Simulation summary

crystal, case, functional, remark, result
low-cristobalite SiO2(101) with 4.9 F per nm², "etch step (*O)3SiF + CF3(g) → (*O)2SiF• + *OCF3 (CF3• breaking the Si-O back bond, from the O side), 1.63 nm² cell", transition-state theory on ωB97M-V//r2SCAN+rVV10 with a CCSD(T) cluster correction, this method missed its lab check on barriers; semilocal DFT tends to lower or remove radicals' barriers, "log10 of the rate of crossing the barrier in s⁻¹ (from the gas at 1 Torr, per free site, 25 °C) -56.1; log10 of the rate of crossing the barrier in s⁻¹ (from the gas at 1 Torr, per free site, 250 °C) -31.5; log10 of the rate of crossing the barrier in s⁻¹ (from the gas at 1 Torr, per free site, 600 °C) -18.2; log10 of the rate constant of crossing the barrier in s⁻¹ (from the adsorbed state, 25 °C) -48.7; log10 of the rate constant of crossing the barrier in s⁻¹ (from the adsorbed state, 250 °C) -23.1"
otherwise H-covered Si(001)-2×1, "reaction AsH3(g) → AsH2* + H* (dissociative adsorption; AsH2 goes to the Si atom and H to the Ge atom) at the two atoms of one dimer (bare Si and bare Ge), 2.36 nm² cell", transition-state theory on ωB97M-V//r2SCAN+rVV10 with a CCSD(T) cluster correction, r2SCAN+rVV10 missed its lab check on barriers, "log10 of the rate of crossing the barrier in s⁻¹ (from the gas at 1 Torr, per free site, 400 °C) 3.3; log10 of the rate of crossing the barrier in s⁻¹ (from the gas at 1 Torr, per free site, 600 °C) 3.1; log10 of the rate of crossing the barrier in s⁻¹ (from the gas at 1 Torr, per free site, 800 °C) 3.1; log10 of the rate of crossing the barrier in s⁻¹ (from the gas at 1 Torr, per free site, 1000 °C) 3.1; log10 of the rate constant of crossing the barrier in s⁻¹ (from the adsorbed state, 400 °C) 7.7; log10 of the rate constant of crossing the barrier in s⁻¹ (from the adsorbed state, 600 °C) 8.8"